Simulation summary

Calculations on the Rh-Co compound RhCo5 [P-62m] with r2SCAN+rVV10 yield a cell volume per atom of 11 Å^3/atom.
With HSE, we obtain for Ag2ZnSnS4 [I-42m] (at 4.5 GPa) a relative change in volume ΔV/V0 of -6.371 %.